DFT results

crystal  space group  functional  undoped conductivity σ divided by scattering time τ at 900 K [×10¹⁸ per Ω m s]
ZnGa2TeSe3  P1, #1  r2SCAN with spin–orbit coupling  0.00017